Calculations on Mg3HgZn4Se8 (P3m1) (-1% biaxial strain in the (0001) plane) with DSH yield a calculated E_gap of 1.95 eV.

Calculations on ordered GeS1.5Te0.5 (P3m1) with LDA yield a ΔE_f of -0.25 eV per atom.

Calculations on ordered Rb0.5K0.5Br0.5I0.5 (P4/mmm) (-0.8% isotropic strain within the (110) plane) with PBEsol yield a strain energy E_s of 0.648 meV per atom and a mean in-plane stress (negative in compression) of -0.285 GPa.

Calculations on CdCrO6I (P-31m) with MS-B86bl (remark: doubtful: it includes the strain energy of another functional's geometry) yield an E − E(P312 ordering) of 260.2 meV per atom.